First-principles data

compound; system; functional; shortest Cu-N distance from the solute [Å]; shortest Cu-Ta distance from the solute [Å]; Bader charge of the Cu solute [e]; Voronoi volume of the Cu solute [Å³]
interstitial Cu at the Σ7 (21-30) twin boundary in WC-type TaN; ground-state solute position, one solute per 0.90 nm² of boundary; r²SCAN; 1.93; 2.41; -0.49; 12.3